Calculated properties

α-cristobalite SiO2(101) surface with 4.9 single silanol groups per nm², surface O atom (bonded to Si, and to Hf of the adsorbate; 0.2 Å above the adsorbate-free surface's top heavy atom) beside the adsorbed product of the step O-H* + Hf(MeCp)2Me(OMe) → O-Hf(MeCp)2(OMe)* + CH4, coverage 0.61 × 10¹⁴ cm⁻² by PBEsol ΔSCF on r2SCAN+rVV10 geometries (remark: its lab check passed, but had no case like this; the product may have lower forms) -> oxygen 1s ionisation energy referred to the adsorbate-free surface's vacuum level after calibration against a single measured line 536.50 eV, ΔBE(O 1s) vs. the substrate peak -1.44 eV